Computed values

According to r2SCAN, Am2AuP2O (C2/m, no. 12) has an electronic density of states N(EF) with SO coupling of 0.74 per eV per atom.
According to r2SCAN shifted to the HSE06 gap + SOC, RbBi2(SeO3)F5 (P21/c, no. 14) has a static refractive index n(0) of 1.90, an optical dielectric constant of 3.60, a refractive index n (λ = 589 nm) of 1.95, a Δn (long-wavelength limit) of 0.076, a double refraction for 589 nm light of 0.081 and an Abbe number of 23.